formula & space group & method & result & experiment \\
\hline
Mg2RuH6 & Fm-3m & HSE06 hybrid DFT & calculated band gap 4.5 eV & - \\
NiInNbSe₃ & P2₁/m, no. 11 & r2SCAN meta-GGA & colour CIELAB (L*) 71; colour CIELAB (a*) -2; colour CIELAB (b*) 0.00; colour CIELAB (C*) 2 & - \\
Mg₂Pd₃ & C2/m, no. 12 & r2SCAN meta-GGA & nearest neighbours (Mg–Pd) 2.64 Å; nearest neighbours (Pd–Pd) 2.74 Å & - \\
V₅Mn₄Rh & P4/mmm, no. 123 & r2SCAN meta-GGA & shear modulus 80.4 GPa; Young's modulus 194 GPa; Poisson ratio 0.20; density 7.15 g/cm³; hydrostatic bulk modulus 109 GPa; universal anisotropy index 0.15 & - \\
Tl₂CeAg₂S₄ & C2/m, no. 12 & r2SCAN+rVV10 & bulk over shear modulus 2.51; longitudinal sound speed 3.22 km/s; transverse sound speed 1.64 km/s; mean sound speed 1.84 km/s; Debye temperature 190 K; minimum lattice thermal conductivity 0.43 W/(m K) & - \\
CuPtAsSe₂ & Cmc2₁, no. 36 & r2SCAN meta-GGA & energy of formation -0.4 eV/atom & - \\
Hf₅ZrC₆ & C2/m, no. 12 & r2SCAN meta-GGA & volume 13 Å³/atom & - \\
CaAl₂Si₂O₇(OH)₂·H₂O & Pna2₁, no. 33 & r2SCAN meta-GGA & energy above hull 0.0 meV/atom; cohesive energy 5.53 eV/atom; density 3.11 g/cm³ & CaAl2(Si2O7)(OH)2(H2O) (lawsonite, Cmcm): density = 3.09 g/cm³ (specific gravity) \\
lutetium oxybromide & R-3m, no. 166 & r2SCAN+rVV10 & electron density of states mass 3.9 m_e; effective density of conduction states at 300 K 2e+20 per cm³; distance to the next conduction band 1.57 eV; hole mass 1.7 m_e; hole density of states mass 3.6 m_e; effective density of valence states at 300 K 1.7e+20 per cm³ & - \\
ordered GeSe₁.₅S₀.₅ & Cm, no. 8 & r2SCAN+rVV10 & volume 28 Å³/atom & - \\
ErV₂Al₂₀ & Fd-3m, no. 227 & r2SCAN meta-GGA & states at the Fermi level 0.34 per eV per atom & - \\
HgMnBr4 & R-3m & r2SCAN+U+rVV10 & electron mass (in the ab plane) 0.44 m_e; electron mass (along c) 0.67 m_e & - \\
Ba2HfS4 & P21/m & r2SCAN+rVV10 & electron mass (normal to the ab plane) 0.50 m_e; electron mass (along a) 0.89 m_e; electron mass (along b) 0.94 m_e & - \\
MnRuO₄ & I4₁md, no. 109 & r2SCAN+U & field gradient Vzz (Mn) -3.96 ×10²¹ V/m²; field gradient's asymmetry (Mn) 0.44; quadrupole coupling size (Mn) 31.6 MHz; highest NQR line (Mn) 9.15 MHz; field gradient Vzz (Ru) 13.6 ×10²¹ V/m²; field gradient's asymmetry (Ru) 0.14 & - \\
Li2PaPuCl8 & P-1 & HSE06 hybrid DFT & calculated band gap 0.4 eV & - \\
Y3Ga5TiO14 & P321 & r2SCAN meta-GGA & mean Bader charge (Y) 2.30 e; mean Bader charge (Ga) 1.93 e; mean Bader charge (Ti) 2.35 e; mean Bader charge (O) -1.35 e & - \\